Computed values

When GaAlB2N4 [R3m] is calculated with HLE17, the electron effective mass m* is 0.46 m₀.

When orthorhombic SbAsS<sub>3</sub> [Pmn2<sub>1</sub>] is calculated with rVV10 (remark: doubtful: two programs disagree under rVV10), the electron effective mass m* is 0.45 m₀.

When rhombohedral Zn<sub>6</sub>MgS<sub>6</sub>Se [R3m] is calculated with r²SCAN, the electron effective mass m* is 0.19 m₀.

We ran HSE06 on hexagonal La<sub>2</sub>YLuO<sub>6</sub> [P-6m2] and found that its electron effective mass m* is 0.51 m₀.

When trigonal Pb<sub>3</sub>Mg<sub>3</sub>Se<sub>5</sub>Te [P3m1] is calculated with HSE06, the electron effective mass m* is 0.60 m₀.

When monoclinic Cu<sub>2</sub>HgSiS<sub>4</sub> [Pc] is calculated with r²SCAN, the electron effective mass m* is 0.19 m₀.

When Hf3Si3N8 [R-3m] is calculated with r2SCAN+rVV10, the electron effective mass m* is 0.49 m₀.

We ran mBJ on tetragonal Pb<sub>3</sub>Ga<sub>2</sub>O<sub>6</sub> [I4/mmm] and found that its electron effective mass m* is 0.47 m₀.

When rhombohedral ordered Cd<sub>0.25</sub>Zn<sub>0.75</sub>S<sub>0.75</sub>Se<sub>0.25</sub> [R3m] is calculated with TASK, the electron effective mass m* is 0.22 m₀.

When tetragonal ordered Zn<sub>0.25</sub>Cd<sub>0.25</sub>Hg<sub>0.5</sub>S [I-4] is calculated with TASK, the electron effective mass m* is 0.16 m₀.

We ran PBEsol on monoclinic SrInS<sub>2</sub>Cl [C2/m] and found that its electron effective mass m* is 0.31 m₀.

When ZnPb3S4 [C2/m] is calculated with HSE06 (remark: doubtful: it relaxed to a cell whose proportions differ from the given one's by over 8%), the electron effective mass m* is 0.23 m₀.

We ran r²SCAN on KAgSnF6 [P312] and found that its electron effective mass m* is 0.65 m₀.

We ran mBJ on orthorhombic ordered Mg<sub>0.75</sub>Hg<sub>0.25</sub>O [Pmmm] and found that its electron effective mass m* is 0.35 m₀.

When cubic Cs<sub>3</sub>OI [Pm-3m] is calculated with LDA (remark: doubtful: the gap is so narrow that the bands may be inverted), the electron effective mass m* is 0.28 m₀.

When trigonal ordered Na<sub>0.5</sub>K<sub>0.5</sub>Se<sub>0.5</sub>S<sub>0.5</sub> [P3m1] is calculated with rMS-RPBEl, the electron effective mass m* is 0.32 m₀.

We ran r2SCAN+D3(BJ)-ATM+SOC on tetragonal Na<sub>2</sub>ScCl<sub>5</sub> [P4/mmm] (remark: doubtful) and found that its electron effective mass m* is 2.81 m₀.

When tetragonal ordered In<sub>0.25</sub>Ga<sub>0.25</sub>Al<sub>0.5</sub>Sb [P-4m2] is calculated with LAK, the electron effective mass m* is 0.06 m₀.

When Li2PbF6 [P-31m] is calculated with revTPSS, the electron effective mass m* is 0.83 m₀.

When AsSb3Se4Te2 [Pm] is calculated with HSE06+D3(BJ), the electron effective mass m* is 0.13 m₀.

When monoclinic Tl<sub>2</sub>PbI<sub>3</sub>Cl [Cm] is calculated with r²SCAN, the electron effective mass m* is 0.54 m₀.

When tetragonal ordered AlP<sub>0.25</sub>As<sub>0.5</sub>Sb<sub>0.25</sub> [P-4m2] is calculated with PBEsol, the electron effective mass m* is 0.29 m₀.

When rhombohedral B<sub>12</sub>AsP [R3m] is calculated with LDA, the electron effective mass m* is 0.36 m₀.

When monoclinic Tl<sub>3</sub>In<sub>2</sub>Cl<sub>2</sub>Br<sub>3</sub> [Cm] is calculated with r2SCAN+rVV10 (remark: doubtful), the electron effective mass m* is 0.30 m₀.